Calculated properties

Crystal, Space group, System, Method, Remark, Theoretical Eg [eV], experiment
orthorhombic AgTlMnTe2, F222, at a pressure of 1 GPa, GW (G0W0 from r²SCAN), -, 1.37, -
tetragonal V6Zn2N, P4/mmm, in the Ni6Zn2N lattice, PBEsol+DMFT, -, 0.00, -
orthorhombic WNb, Cmme, -, WC, -, 0.00, -
tetragonal Ca2Ir4ZnGe3, P-4m2, -, TM, -, 0.00, -
Nb4ReMo, Cmmm, at 1.5 GPa, r2SCAN meta-GGA, -, 0.00, -
cubic Ir7In, Fm-3m, -, SG4, -, 0.00, -
AgInSeTe, R3m, "+2.4% biaxial strain in the (0001) plane, other dimensions held", r2SCAN meta-GGA, -, 0.00, -
Ir21B6Sn2, Fm-3m, -, r2SCAN meta-GGA, -, 0.00, -
triclinic C14H22Cl2Cu2N4O2, P-1, at a pressure of 4 GPa, HSE06+D3(BJ), -, 1.46, -
tetragonal KLiSn4Cl10, I422, -, revTPSS, -, 2.95, -
hexagonal CsPbSiO3F, P-6m2, in the CsPbCO3F lattice, evGW0@r²SCAN, -, 5.28, -
tetragonal Cs2MnF5, P4/mmm, "biaxial ε∥ = +0.5%, (001) plane", HSE06 hybrid DFT, not the ground state, 3.19, -
rhombohedral BaSnO3 (barium tin oxide), R-3, at a pressure of 20 GPa, DFT-LDA, -, 3.26, "BaSnO3 (perovskite, Pm-3m) at ambient pressure: band gap 3.1 eV"
tetragonal Sc2FeIn, P4/mmm, -, DFT-LDA, -, 0.00, -
Sn2S3Se, C2/m, -, rev-vdW-DF2, -, 0.50, -
hexagonal Sc4GaC2Bi, P-6m2, in the Sc4GaC2Sb lattice, HSE06 hybrid DFT, -, 0.00, -
C11H12FIN4O3, P1, at 2 GPa, HSE06+D3(BJ), -, 3.73, -
trigonal HfTiAsSb, P3m1, "P3m1-ordered, unlike-pair fraction 25%", HSE06 hybrid DFT, -, 0.00, -
orthorhombic Zr3NbCN2, Imm2, -, PBEsol+DMFT, -, 0.00, -
monoclinic B6P5Sb, Cm, -, HSE06 hybrid DFT, -, 1.11, -
monoclinic LiY2RuO6, P21/c, -, DFT (PBEsol), -, 0.19, -
trirutile-type lithium hexafluorotitanate, -, -, HSE06 hybrid DFT, -, 6.69, -
tetragonal SrCaTi2N4, P4mm, -, HSE06 hybrid DFT, -, 1.97, -
Pd7In, I4/mmm, at 2.5 GPa, OFR2, -, 0.00, -
monoclinic Sc8Pt4Cu2ZnCd, P2/m, "biaxial ε∥ = -2.4%, (001) plane", r2SCAN meta-GGA, -, 0.00, -
rhombohedral Zr2TiS3Se3, R3, "+1% strain along the [11-20] axis, no transverse cell relaxation", HSE06+D3, -, 0.98, -
orthorhombic HgBe2Te3, Imm2, -, r2SCAN meta-GGA, -, 1.44, -
rhombohedral Ca2SnI6, R-3m, -, rev-vdW-DF2, -, 2.06, -
magnesium aluminum oxide spinel, Fd-3m, "+1.5% strain along the [111] axis, no transverse cell relaxation", WC, -, 5.12, -
LaYScAlO6, R3, -0.8% biaxial strain in the (0001) plane, DFT (PBEsol), -, 4.68, -
rhombohedral Sc2STe2, R-3m, -, r2SCAN meta-GGA, doubtful: the gap is so narrow that the bands may be crossed or inverted, 0.14, -
trigonal In5AlP4As2, P3m1, "ε_biax = +3% in the (11-20) plane, all other strains zero", HSE06 hybrid DFT, -, 0.55, -